Q: What does MACE-MPA-0 (machine-learned potential) give for CoNi2Ga6 (P-3m1, No. 164)?
A: The shear modulus (Hill average) is 32.90 GPa, the Young's modulus (Hill average) is 88.64 GPa, the elastic constant C11 is 143.0 GPa, the elastic constant C12 is 74.31 GPa, the elastic constant C13 is 71.15 GPa and the elastic constant C33 is 150.8 GPa.